Computed values

When Sb replacing Bi (Sb(Bi)) in monoclinic Nb5Bi in C2/m, #12 (substitution level 1/4) is calculated with HSE06 (remark: doubtful: it includes the strain energy of another functional's geometry), the substitution energy is -1.12 eV. Measurements on undoped Li2O (Fm-3m) find a band gap of 8.0 eV (single crystal). When Be replacing Li (Be(Li)) in cubic lithium oxide in Fm-3m, #225 (substitution level 1/32) is calculated with rSCAN (remark: doubtful: the moment doesn't fit the electron count, so bands are partly filled on this k-mesh), the theoretical widest gap near the Fermi level is 5.597 eV and the theoretical gap between filled and empty levels is 0.000 eV. When the tetragonal Hf3Si2 (100) surface in P4/mbm, #127 (14.0 Å thick film) is calculated with BEEF-vdW, the density of states within about 0.2 eV of the Fermi level is 0.827 states/eV per atom. We ran r2SCAN on LuCuCoAsP in C2221 and found that its density of states within about 0.4 eV of the Fermi level is 0.344 states/eV per atom and its energy of mixing from LuCuCoP2 and LuCuCoAs2 in the I-4m2 structure is 5.294 meV/atom.